1. o-Hf0.5Zr0.5O2(100) on a-SiO2, O vacancy (charge +2; 4.5 Å into the orthorhombic Hf0.5Zr0.5O2 from the interface; nearest its centre are O at 2.1 Å, O at 2.3 Å and Zr at 2.3 Å) in a stack: PBEsol on HSE06 geometries (remark: atoms' shifts narrowly missed their lab check; one small model of the interface; the alloy is an ordered stand-in) initial-state O 1s BE with the defect minus that without it, for one atom 2.1 Å from the defect center 0.14 eV, initial-state O 1s BE with the defect minus that without it, for one atom 2.3 Å from the defect center 0.50 eV, initial-state Zr 3d BE with the defect minus that without it, for one atom 2.3 Å from the defect center 0.35 eV, initial-state Hf 4f BE with the defect minus that without it, for one atom 2.4 Å from the defect center -0.04 eV, initial-state Hf 4f BE with the defect minus that without it, for one atom 2.5 Å from the defect center 0.19 eV, mean defect-induced chemical shift of the oxygen 1s binding energy (initial state, 2 atoms at 2.6 Å from the defect centre) 0.33 eV